{"formula": "Pt15SbS16", "sg": "C2", "xc": "r2SCAN", "lattice parameter a [Å]": 13.13, "b [Å]": 13.17, "lattice parameter c [Å]": 9.285}